Calculated properties

IrBiO4 [P21/c], (001) surface, 7.3 Å film by PBEsol -> DOS near E_F (about ±0.2 eV) 0.627 states/eV per atom
rhombohedral Li2MgCoF6 [R3] by HSE06 -> mean atomic volume 10.3 Å³ per atom
Cs2GeCl5Br [I4mm] by PBEsol (remark: doubtful) -> orientationally averaged effective hole mass (harmonic average) 1.384 m_0
rhombohedral Sc4Ru2ZnGa [R-3m] by SOGGA -> DOS near E_F (about ±0.2 eV) 0.579 states/eV per atom
BaZnO2 [Pna21], (100) surface, 15.8 Å film by r²SCAN+D3(BJ) -> surface energy per unit area 0.64 J m⁻²
tetragonal Zr5GeN8 [I-4] by r²SCAN -> orientationally averaged effective hole mass (harmonic average) 1.335 m_0
tetragonal Ir3CuZn4(100) slab [I4/mmm], film 8.4 angstroms in thickness by r²SCAN -> mean NN distance 2.556 angstrom, film thickness t from the outermost nuclear positions 6.871 angstrom, minimum nearest-neighbour distance 2.527 angstrom
tetragonal MoRh2Cu(100) slab [I4/mmm], film 7.7 angstroms in thickness by PBEsol -> electron work function 4.90 eV
tetragonal ordered MgSn0.5Si0.5As2 [I-4] by PET-OMAD-S (machine-learned potential) -> mean atomic volume 25.4 Å³ per atom
Ta2Si [Pnma], neutral Ta vacancy (9-fold site), 24-atom cell by AM05 -> DOS near E_F (about ±0.4 eV) 0.402 states/eV per atom
tetragonal SrNi2Sb2(100) slab [P4/nmm], film 4.5 angstroms in thickness by LDA -> DOS near E_F (about ±0.2 eV) 0.824 states/eV per atom
orthorhombic ordered Cd0.2Hg0.4Zn0.4Se [F222], arsenic substitutional on selenium (next to 2 Hg and 2 Zn), 1 out of 15 by r²SCAN -> ΔE_sub 1.66 eV
RuO2 [Pa-3], Si substituting for Ru, 1 in 8 by r²SCAN -> unit-cell parameter a 4.797 angstrom, ⟨d⟩ from the doped site to its 6 NNs 1.841 angstrom, per-atom volume change ΔV/V_0 -2.522 %
AlGaPSb [Pm] by r²SCAN -> effective mass of electrons 0.17 m_0
rhombohedral BiCrF6 [R-3], neutral bismuth antisite on the chromium site, 32 atoms per supercell by r²SCAN -> average displacement of first-nearest-neighbor atoms away from the defect site 0.235 angstrom, maximum host-atom displacement 0.631 angstrom
Cd6TeSe5 [P1] by MACE-MPA-0 (machine-learned potential) -> ΔE_f -0.49 eV/atom
Nb6NiCu [I4/mmm], neutral Nb vacancy (next to 2 Cu, 10 Nb and 2 Ni), 32-atom cell, from the pure elements by r²SCAN -> defect formation enthalpy ΔH_f 2.53 eV
La3Pd8Cu [Cm], neutral La vacancy (next to 4 La and 12 Pd), 36-atom cell, from the pure elements by r²SCAN -> defect formation enthalpy ΔH_f 2.56 eV
Ta2NbP3, (10-10) slab, thickness ≈ 10 Å, indexed as {11-20} in the underlying hexagonal cell, W substituted for the outermost Ta by optB88-vdW -> DOS near E_F (about ±0.2 eV) 0.613 states/eV per atom
spinel dimagnesium silicate by r²SCAN -> calculated VBM–CBM gap 5.98 eV [lab value: Mg2SiO4 (forsterite, Pnma): band gap = 7.8 eV]
Mn3Cu4Ge2, (10-10) film, about 12 Å thick (on the ordered crystal's own axes), with Ni for the outermost Cu by PBEsol -> mean NN distance 2.442 angstrom, thickness between the outermost atoms 10.15 angstrom, shortest interatomic distance between a substituted site and the remainder of the film 2.427 angstrom
tetragonal Ba2Zn3In4Sn [P-4m2], neutral indium monovacancy (site 1 of 3), 30-atom supercell, elemental reference states by PBEsol -> defect formation enthalpy ΔH_f 1.39 eV
TiCr2Mn [F-43m], neutral Ti vacancy, 32-atom cell by r²SCAN (remark: doubtful) -> spin polarization near E_F -57.56 %, maximum spin magnetic moment on a single atom 2.550 μ_B
rhombohedral ZrNb2N3 [R32], neutral zirconium antisite on the niobium site (site 2 of 2), 48 atoms per supercell by HSE06 -> DOS near E_F (about ±0.4 eV) 0.263 states/eV per atom
HfZrBi [I4mm], (110) surface, 10.6 Å film by PBEsol -> calculated VBM–CBM gap 0.00 eV
cubic C4A3 (Ca4Al6O13) [I-43m], carbon substitutional on aluminum, 1 out of 12 by PBEsol -> ΔE_sub 6.82 eV
monoclinic InGaAlP3 [Cc], neutral phosphorus antisite on the aluminum site, 36-atom supercell, elemental reference states by MACE-MPA-0+D3(BJ) (machine-learned potential) -> defect formation enthalpy ΔH_f 2.40 eV
hexagonal Ca2Au3Bi [P6/mmm], magnesium substitutional on calcium (next to 8 Au, 4 Bi and 2 Ca), dopant: Mg, 8.33% by r²SCAN (remark: doubtful) -> DOS near E_F (about ±0.4 eV) 0.309 states/eV per atom
tetragonal Ba2Mg4Sn3Sb [P-4m2], neutral antimony antisite on the magnesium site (site 1 of 3), 40 atoms per supercell by r²SCAN -> average displacement of first-nearest-neighbor atoms away from the defect site 0.099 angstrom, maximum host-atom displacement 0.117 angstrom
In2Ga5GeP2Sb6 [P1], far pair by r²SCAN -> DOS near E_F (about ±0.4 eV) 0.142 states/eV per atom, E_int of the pair (< 0 for attraction) -0.127 eV
orthorhombic Ta2RuCoNi4 [Cmmm] by rev-vdW-DF2 -> calculated VBM–CBM gap 0.00 eV
rhombohedral CoO8Cl2 [R-3], two-dimensional structure, 1-layer slab by r²SCAN+SOC -> maximum spin magnetic moment on a single atom 2.709 μ_B, maximum absolute local orbital moment 0.087 μ_B